Within GGA-PBEsol, the rearranged defect that replaces one Ti with B in titanium disilicide (Cmcm, orthorhombic) (remark: not checked against measurements) is found to have a formation energy above that of the most favorable B site, at the Ti-rich extreme where the formation energy of a native defect falls to zero of 4.09 eV, a formation energy above that of the most favorable B site, at the Si-rich extreme where the formation energy of a native defect falls to zero of 0.31 eV and a formation energy above that of the most favorable B site, for chemical potentials at the middle of their allowed range of 2.20 eV.